First-principles data

[r²SCAN+U+rVV10] C8H13BaCoNO10 [P-1]: m*_h (17° off [01−1]) = 4.9 mₑ, m*_h (12° off [1−1−1]) = 7.1 mₑ, m_h* (13° from a) = 15 mₑ
[r²SCAN] PtAuZn6 [C2/m]: worst-axis ρ_0λ = 12.2 ×10⁻¹⁶ Ω m²
[r²SCAN] TiIr4Ga3 [Pmma]: interband ε_2 at 0.5 eV = 40, interband ε_2 at 0.75 eV = 37, interband ε_2 at 1 eV = 31, interband ε_2 at 1.25 eV = 26, interband ε_2 at 1.5 eV = 23, interband ε_2 at 2 eV = 22
[r²SCAN+rVV10] Rb3Cl2F [Immm]: electric field gradient V_zz at Cl = 0.76 ×10²¹ V/m², EFG asymmetry (Cl) = 0.28, modulus of the chlorine nuclear quadrupole coupling e²Qq/h = 1.49 MHz, Cl NQR frequency ν_NQR (highest line) = 0.757 MHz, electric field gradient V_zz at F = 1.09 ×10²¹ V/m², EFG asymmetry (F) = 0.52
[r²SCAN] Li2CaPbCl6 [R3]: energy above the hull (EAH) = 27 meV per atom, cohesive energy per atom = 3.63 eV/atom, ρ = 3.26 g cm⁻³, formation energy per atom including spin-orbit coupling = -2.011 eV/atom
[r²SCAN] Co5Ni2 [C2/m]: volume = 10.7 Å³/atom
[r²SCAN] CuTi2Se4 [C2/m]: compression modulus = 66 GPa
[r²SCAN] CrGa2 [P4/mmm] (remark: With all its spins parallel, the crystal lies 187 meV per spin above this order in r2SCAN, which is far more than in the model. So its spins don't follow the model, and none of these values can be relied on): avg. spin mag. moment per Cr (own + induced) = 2.26 Bohr magnetons
[r²SCAN+U] Cu5Mn2O2(PO4)4 [C2]: 3d-projected electron count per Cu site in the occupied bands = 9.2, band center ε_3d − E_VBM of occupied Cu states = -3.90 eV, 3d-projected electron count per Mn site in the occupied bands = 4.9, band center ε_3d − E_VBM of occupied Mn states = -3.60 eV, 3p-projected electron count per P site in the occupied bands = 1.0, band center ε_3p − E_VBM of occupied P states = -5.95 eV
[r²SCAN] Y2Cu2Al3 [C2/m]: average Y Bader charge = 1.54 e, average Cu Bader charge = -2.00 e, average Al Bader charge = 0.31 e
[r²SCAN] AgAlO2 [I-42d]: m_e* (DOS) = 0.37 mₑ, N_c at 300 K = 5.7e+18 cm^-3, energy difference between the first and second conduction bands = 4.67 eV, valence-band hole effective mass = 3.2 mₑ, hole density-of-states effective mass = 12 mₑ, hole effective density of states (Nv) at 300 K = 1.1e+21 cm^-3
[r²SCAN] KLiCN2 [P2/c]: energy above the hull (EAH) = 49 meV per atom, cohesive energy per atom = 4.56 eV/atom, ρ = 2.08 g cm⁻³
[r²SCAN] NbCr4Sn [F-43m]: 4d-projected electron count per Nb site in the occupied bands = 4.4, centre of gravity of the occupied Nb 4d states with respect to the Fermi energy = -2.34 eV, 3d-projected electron count per Cr site in the occupied bands = 5.2, centre of gravity of the occupied Cr 3d states with respect to the Fermi energy = -2.09 eV, 5s-projected electron count per Sn site in the occupied bands = 1.1, centre of gravity of the occupied Sn 5s states with respect to the Fermi energy = -9.14 eV
[r²SCAN+rVV10] C10H9NO3S [P-1]: m_e* (DOS) = 8.3 mₑ, N_c at 300 K = 6e+20 cm^-3, energy difference between the first and second conduction bands = 0.10 eV, valence-band hole effective mass = 5.5 mₑ, hole density-of-states effective mass = 8.5 mₑ, hole effective density of states (Nv) at 300 K = 6.2e+20 cm^-3
[r²SCAN] Mo4Mn2Al3C3 [C2/c]: shortest Mo–C distance = 2.07 Å, shortest Mn–C distance = 2.08 Å, shortest Mn–Al distance = 2.75 Å
[r²SCAN] Mg8Zn2Al [Immm]: worst-axis ρ_0λ = 15.9 ×10⁻¹⁶ Ω m²
[r²SCAN+rVV10] Y6CuTe2 [P-62m]: average Bader volume per Y atom = 22.0 Å3, average Bader volume per Cu atom = 30.9 Å3, average Bader volume per Te atom = 39.3 Å3
[r²SCAN+rVV10] Na3ScNp2Se6 [C2/m]: shortest Sc–Se distance = 2.75 Å, shortest Np–Se distance = 2.92 Å, shortest Na–Se distance = 2.96 Å
[r²SCAN+rVV10] SbOF3 [P-1]: modulus of rigidity = 11.8 GPa, Young's modulus (Y) = 30.6 GPa, transverse contraction ratio = 0.30, ρ = 4.23 g cm⁻³, B = 17.3 GPa, universal elastic anisotropy index = 3.6
[r²SCAN+U] CsMn2V2O7Cl [Pma2]: compression modulus = 44 GPa
[r²SCAN] FeRu3Al4 [I4/mmm]: volume = 13.2 Å³/atom
[r²SCAN] TiRh2Au [P4/mmm]: average Bader volume per Ti atom = 9.2 Å3, average Bader volume per Rh atom = 16.0 Å3, average Bader volume per Au atom = 17.8 Å3
[r²SCAN] LuCoH3 [Cmcm]: theoretical electronic band gap = 0.25 eV
[r²SCAN] Ti3VIr2 [Pmmm]: 3d-projected electron count per Ti site in the occupied bands = 2.9, centre of gravity of the occupied Ti 3d states with respect to the Fermi energy = -2.43 eV, 3d-projected electron count per V site in the occupied bands = 4.0, centre of gravity of the occupied V 3d states with respect to the Fermi energy = -1.43 eV, 5d-projected electron count per Ir site in the occupied bands = 8.0, centre of gravity of the occupied Ir 5d states with respect to the Fermi energy = -3.81 eV